DFT results

α-alumina, pair made of a C-on-Al substitution and a Cl-on-O substitution, charge +1, spin 1/2, about C1 symmetry, nucleus: Cl with 3 Al at 2.13 to 2.27 Å and 1 C at 2.39 Å, part of the defect, 2.39 Å from the atom with the most spin | r2SCAN on HSE06 geometries (remark: the sign means little, as η is near 1) | eQV_zz/h for ³⁵Cl: 10.7 MHz